Simulation summary

Q: What does r2SCAN meta-GGA give for CaMgSn<sub>2</sub>P<sub>4</sub>O<sub>16</sub> (space group C2/m, #12) (remark: doubtful)?
A: The hole mass (harmonic mean over directions) is 2.152 m_e.

Task: estimate the r2SCAN meta-GGA result for Ca<sub>3</sub>Hf<sub>2</sub>SnN<sub>6</sub> (space group C2/m, #12).
Answer: hole mass (harmonic mean over directions) 0.469 m_e, shear modulus (Hill average) 122.3 GPa, Young's modulus (Hill average) 297.0 GPa, energy of mixing from CaHfN2 and CaSnN2 in the R-3m structure 42.16 meV/atom, Poisson's ratio (Hill average) 0.214 and longitudinal speed of sound in a polycrystal 6.834 km/s

Q: What does PBEsol+D3 give for InGa<sub>2</sub>AlO<sub>6</sub> (space group R-3, #148)?
A: The hole mass (harmonic mean over directions) is 1.890 m_e.

Q: What does mBEEF give for MgPbSe<sub>2</sub> (space group R3m, #160)?
A: The hole mass (harmonic mean over directions) is 0.407 m_e.

Q: What does r2SCAN-L give for SnH<sub>2</sub>F<sub>2</sub> (space group P2<sub>1</sub>, #4)?
A: The hole mass (harmonic mean over directions) is 1.456 m_e.

Task: estimate the HSE06 hybrid DFT result for ZnIn<sub>2</sub>Se<sub>3</sub>S (space group Cm, #8).
Answer: hole mass (harmonic mean over directions) 0.388 m_e and energy of mixing from ZnIn2Se4 and ZnIn2S4 in the P-42m structure 2.830 meV/atom

Q: What does r2SCAN meta-GGA give for Sr<sub>2</sub>PbF<sub>6</sub> (space group Immm, #71)?
A: The hole mass (harmonic mean over directions) is 3.166 m_e, the shear modulus (Hill average) is 31.43 GPa, the Young's modulus (Hill average) is 82.88 GPa, the Poisson's ratio (Hill average) is 0.319, the longitudinal speed of sound in a polycrystal is 4.623 km/s and the transverse speed of sound in a polycrystal is 2.385 km/s.

Q: What does MS1 give for ZnVO<sub>3</sub> (space group P-1, #2) (remark: doubtful)?
A: The hole mass (harmonic mean over directions) is 5.182 m_e.

Task: estimate the rVV10 result for an ultrathin sheet of GeAs<sub>2</sub>Te<sub>4</sub> (space group R-3m, #166) (2 layers thick).
Answer: hole mass (harmonic mean over directions) 0.237 m_e

Q: What does r2SCAN meta-GGA give for LaY<sub>3</sub>Hf<sub>3</sub>ZrO<sub>14</sub> (space group R-3m, #166) (remark: doubtful)?
A: The hole mass (harmonic mean over directions) is 0.796 m_e.

Task: estimate the DFT-LDA result for MgCdZnSeS<sub>2</sub> (space group C2, #5).
Answer: hole mass (harmonic mean over directions) 0.410 m_e and energy of mixing from MgCdZnS3 and MgCdZnSe3 in the Imm2 structure 1.241 meV/atom

Q: What does rVV10 give for an ultrathin sheet of PtTeCl<sub>2</sub> (space group P-1, #2) (4 layers thick) (remark: doubtful)?
A: The hole mass (harmonic mean over directions) is 1.773 m_e.

Q: What does HSE06 hybrid DFT give for Cu<sub>2</sub>CdSiTe<sub>4</sub> (space group Fmm2, #42)?
A: The hole mass (harmonic mean over directions) is 0.231 m_e.

Q: What does LAK give for SrCaGe (space group P4/nmm, #129)?
A: The hole mass (harmonic mean over directions) is 0.438 m_e.

Task: estimate the HSEsol result for BaNb<sub>2</sub>O<sub>6</sub> (barium metaniobate) (space group Pbam, #55) (remark: doubtful).
Answer: hole mass (harmonic mean over directions) 1.759 m_e

Q: What does DFT (PBEsol) give for AcZnPO (space group P4/nmm, #129)?
A: The hole mass (harmonic mean over directions) is 0.359 m_e, the shear modulus (Hill average) is 44.17 GPa, the Young's modulus (Hill average) is 111.2 GPa, the elastic constant C11 is 164.1 GPa and the elastic constant C12 is 42.48 GPa.